According to DFT-HSE06, In₂Au₄Ca (space group I4/mmm) ((100)-plane biaxial strain: -3%) has an electronic density of states near the Fermi level (within about 0.2 eV) of 0.275 states/eV per atom. According to DFT-PBEsol, NiMn₇ (space group Pmmm) (+4.5% equibiaxial strain in (001), other strain components zero) (remark: doubtful) has an average nearest-neighbor distance of 2.504 Å, a minimum distance from Ni to its nearest neighbors of 2.518 Å and a longest Ni bond length in the first coordination shell of 2.583 Å.